{"formula": "Si vacancy near the pseudomorphic Si0.5Ge0.5/Si(001) interface", "case": "7.7 Å deep in Si0.5Ge0.5 from interface 1, site coordinated by 2 Ge and 2 Si", "xc": "DFT (r2SCAN)", "remark": "one site in one model; the same calculation in HSE06 missed its lab check", "(0/-1) charge transition level above the VBM of Si0.5Ge0.5 [eV]": 0.19, "(-1/-2) charge transition level above the VBM of Si0.5Ge0.5 [eV]": 0.41}
{"formula": "SiO2 layer on Si0.5Ge0.5(001) strained to match silicon in-plane", "case": "Si dangling bond (backed by two Si and one Ge, a centre of the Pb family) with B in place of the Si near the interface, 0.9 angstroms inside the Si0.5Ge0.5 from interface 1", "xc": "TASK", "remark": "one site in one model; the same calculation in HSE06 missed its lab check", "(0/-1) charge transition level above the VBM of Si0.5Ge0.5 [eV]": 0.46}